First-principles data

stannite copper manganese tin sulfide by DFT (PBE) => mass per unit volume 4.305 g cm⁻³, mean nearest-neighbour distance 2.350 Å, unit-cell parameter a 5.513 Å, cell parameter along the c axis 10.89 Å, ⟨d⟩ from the Mn site to its 4 NNs 2.399 Å [experiment: density = 4.343 g/cm³ (tetragonal, X-ray density), a = 5.52 Å (tetragonal)]